DFT results

orthorhombic U<sub>3</sub>Ir<sub>4</sub>Ge<sub>4</sub> in Immm, orthorhombic; r²SCAN; total DOS at the Fermi energy: 0.529 per eV per atom
RbCrVF6 in Imma; r²SCAN; total DOS at the Fermi energy: 0.308 per eV per atom
orthorhombic perovskite LaMnO<sub>3</sub>; r²SCAN; total DOS at the Fermi energy: 0.10 per eV per atom
orthorhombic Ag<sub>2</sub>BaSnTe<sub>4</sub> in I222, orthorhombic; r²SCAN; total DOS at the Fermi energy: 0.021 per eV per atom